DFT results

LAK on r2SCAN geometries gives an O atom (bonded to 2 In and 1 Ga; to 2 In, 1 Ga and 1 Zn without the defect; 3.93 Å from the defect) at interstitial H (charge -1; as a hydroxyl; nearest metals Ga at 2.3 Å, In at 2.4 Å, Ga at 2.4 Å, Ga at 2.6 Å and In at 3.0 Å) in amorphous InGaZnO4 (remark: such values missed their lab check; a learned potential made the glass; metals trap two of the electrons, and in HSE06 such forms are almost never as stable as charge +1; includes a lasting rearrangement of the glass) a ¹⁷O C_Q of 4.45 MHz.
r²SCAN predicts that an O atom (bonded to 2 In and 1 Ga; to 3 In and 1 Ga without the defect; 2.13 Å from the defect) at an O vacancy holding one H (charge +1; as H on metal; the missing O was bonded to 4 In; nearest metals In at 2.1 Å, In at 2.2 Å, In at 2.3 Å, In at 3.0 Å and Ga at 3.3 Å) in amorphous In-Ga-O with In:Ga = 3:1 (remark: such values missed their lab check; a learned potential made the glass) has a ¹⁷O C_Q of 3.31 MHz and a quadrupolar asymmetry parameter ηQ of 0.31.
LAK on r2SCAN geometries gives an O atom (bonded to 2 Ga and 1 Zn at 1.81 to 2.02 Å) in amorphous In-Ga-Zn oxide (In:Ga:Zn = 1:1:2) (defect-free, quenched sample 2) (remark: such values missed their lab check; a learned potential made the glass) a ¹⁷O C_Q of 4.84 MHz.
LAK on r2SCAN geometries gives an O atom (bonded to 2 Ga and 1 Zn; 3.51 Å from the defect) at an O vacancy holding one H (charge +1; as H on metal; the missing O was bonded to 1 In, 1 Ga and 1 Zn; nearest metals Ga at 2.0 Å, Zn at 2.3 Å, In at 2.7 Å, Zn at 3.3 Å and Zn at 3.5 Å) in amorphous In-Ga-Zn-O (In:Ga:Zn = 1:3:6) (remark: such values missed their lab check; a learned potential made the glass; includes a lasting rearrangement of the glass) a ¹⁷O C_Q of 4.70 MHz.
r²SCAN gives an O atom (bonded to 1 In and 2 Zn; to 1 In and 3 Zn without the defect; 3.71 Å from the defect) at interstitial H (charge -1; as a hydroxyl; nearest metals Ga at 2.5 Å, In at 2.5 Å, In at 2.6 Å, In at 2.7 Å and Zn at 2.8 Å) in amorphous In-Ga-Zn oxide (In:Ga:Zn = 1:1:4) (remark: such values missed their lab check; a learned potential made the glass; it may ionize in a larger cell; metals trap two of the electrons, and in HSE06 such forms are almost never as stable as charge +1; includes a lasting rearrangement of the glass) a ¹⁷O C_Q of 3.00 MHz and a quadrupolar asymmetry parameter ηQ of 0.37.
r²SCAN gives an O atom (bonded to 2 Ga and 1 Zn; 3.80 Å from the defect) at an O vacancy (charge 0; the missing O was bonded to 1 Ga and 2 Zn; nearest metals Zn at 1.3 Å, Ga at 1.8 Å, Zn at 2.8 Å, Ga at 3.0 Å and Zn at 3.1 Å) in amorphous Ga-Zn oxide (Ga:Zn = 2:1) (remark: such values missed their lab check; a learned potential made the glass; includes a lasting rearrangement of the glass) a ¹⁷O C_Q of 4.67 MHz and a quadrupolar asymmetry parameter ηQ of 0.36.
r²SCAN predicts that an O atom (bonded to 2 In and 1 Ga; 3.88 Å from the defect) at interstitial H (charge -1; as a hydroxyl; nearest metals Zn at 2.4 Å, Ga at 2.5 Å, In at 2.5 Å, In at 3.0 Å and Ga at 3.2 Å) in amorphous In-Ga-Zn-O (In:Ga:Zn = 2:2:1) (remark: such values missed their lab check; a learned potential made the glass; it may ionize in a larger cell; metals trap two of the electrons, and in HSE06 such forms are almost never as stable as charge +1) has a ¹⁷O C_Q of 4.79 MHz and a quadrupolar asymmetry parameter ηQ of 0.42.